According to HSE06 hybrid DFT, monoclinic Be2Zn4TeSe5 in Cm, no. 8 has an average volume per atom of 22.1 Å^3/atom.